Calculated properties

formula; symmetry; theory; remark; result
MgO2 (magnesium peroxide); Pa-3, #205; r2SCAN; -; "pressure coefficient of the band gap dE_g/dP 25.1 meV/GPa; calculated volume deformation potential of the band gap aV -3.58 eV; calculated hydrostatic deformation potential of the lowest direct gap (dE/d ln V) -3.92 eV; modulus of hydrostatic compression 143 GPa"
Lu2Mn2O7; Fd-3m, #227; r2SCAN+U; -; "pressure coefficient of the band gap dE_g/dP 22.4 meV/GPa; calculated volume deformation potential of the band gap aV -4.82 eV; calculated hydrostatic deformation potential of the lowest direct gap (dE/d ln V) -5.33 eV; log-log slope of magnetic moment versus volume 0.60; modulus of hydrostatic compression 216 GPa"
double perovskite CoMnNd2O6; -; r2SCAN+U; "4f levels left out; 4f moments left out"; "pressure coefficient of the band gap dE_g/dP 3.8 meV/GPa; calculated volume deformation potential of the band gap aV -0.65 eV; log-log slope of magnetic moment versus volume 0.22; modulus of hydrostatic compression 173 GPa"
Ag4Se4Zr; I-42m, #121; r2SCAN+rVV10; -; "pressure coefficient of the band gap dE_g/dP 33.2 meV/GPa; calculated volume deformation potential of the band gap aV -1.63 eV; calculated hydrostatic deformation potential of the lowest direct gap (dE/d ln V) -1.15 eV; modulus of hydrostatic compression 49.3 GPa"